4H-SiC (space group P63mc), N on C's site next to a vacancy of Si, 4H polytype, charge -2, spin 1/2, on the hexagonal site of C and the quasi-cubic site of Si, about C1 symmetry, nucleus: Si with 4 C at 1.83 to 1.90 Å, 1.83 Å from the atom with the most spin, the higher in isotropic coupling's size of 2 such by PBEsol on HSE06 geometries -> local spin population from Voronoi analysis 0.007 electrons
alpha-Al2O3 (space group R-3c), N on O's site, charge 0, spin 1/2, about C2 symmetry, nucleus: O with 4 Al at 1.85 to 1.98 Å, 2.73 Å from the atom with the most spin, mean of 2 alike by r²SCAN on HSE06 geometries -> CQ(¹⁷O) 2.36 MHz, local spin population from Voronoi analysis 0.013 electrons
polar orthorhombic (Pca21) HfO2 with Al on 12.5% of the cation sites and compensating vacancies on 3.12% of the O sites, with the dopants filling adjacent cation planes in turn, normal to the polar phase's c axis, stress-free, Hf28Al4O62 cell, single domain, axis 1 the long one and 3 along the polarization as counted from fluorite by PBEsol (remark: not checked against measurements) -> elastic tensor component C11 281 GPa, elastic tensor component C22 368 GPa, elastic tensor component C33 367 GPa, elastic tensor component C23 124 GPa, elastic tensor component C13 76 GPa, elastic tensor component C12 115 GPa
AlHI2 adsorbed on Al-terminated γ-TiAl(110) by detailed balance with unit sticking on rev-vdW-DF2 (remark: this method missed its lab check on binding energies) -> log10(k_des/s⁻¹) at 200 °C -5.9, log10(k_des/s⁻¹) at 300 °C -1.9, log10(k_des/s⁻¹) at 400 °C 0.9
Al3Y (space group P6_3/mmc, no. 194), N_{i} by r²SCAN (remark: not checked against measurements) -> formation energy relative to the most stable N site in the extreme Al-rich limit, where a native defect has zero formation energy 0.00 eV, formation energy relative to the most stable N site in the extreme Y-rich limit, where a native defect has zero formation energy 0.00 eV, relative formation energy of N (most stable site = 0) at chemical potentials midway between the two limits 0.00 eV
non-crystalline InGaZnO4 formed by cooling at 270 kelvin per picosecond, O atom (bonded to 2 In and 1 Ga; 3.67 Å from the defect) at an O vacancy (charge +2; the missing O was bonded to 1 In and 3 Zn; nearest metals Zn at 1.9 Å, Zn at 2.1 Å, In at 2.6 Å, Zn at 2.9 Å and Ga at 3.3 Å) by LAK on r²SCAN geometries (remark: such values missed their lab check; a learned potential made the glass; includes a lasting rearrangement of the glass) -> C_Q (e²qQ/h) of ¹⁷O 4.04 MHz
low-cristobalite SiO2 (101) facet terminated by single silanols at 4.9/nm², Cl atom (in Cl3H2MoN; bonded to Mo; accepting 2 H bonds from O) of the adsorbed product of the step O-MoCl4* + NH3 → O-MoCl3(NH2)* + HCl (earlier: MoCl5 binds at O-H and loses Cl as HCl), surface coverage 0.61 nm⁻² by r²SCAN on r²SCAN+rVV10 geometries (remark: the product may have lower forms) -> Bader effective charge of chlorine in the ground state -0.59 e, QTAIM charge of Cl in the presence of the core hole, including the hole's charge 0.06 e, ΔN_Bader of the adsorbate (core-hole state minus ground state, overestimates charge transfer) 0.15
the reaction SiBrCH3* → SiCH3* + Br* on Si-terminated Mo3Si(110) by harmonic transition-state theory on optB88-vdW//rev-vdW-DF2 (remark: the same calculation in rev-vdW-DF2 missed its lab check on barriers) -> 200 °C forward rate constant, log10(k/s⁻¹) 11.0, 300 °C forward rate constant, log10(k/s⁻¹) 11.3, 400 °C forward rate constant, log10(k/s⁻¹) 11.6, log10(k_rev/s⁻¹) at 300 °C, per site at unit coverages 10.4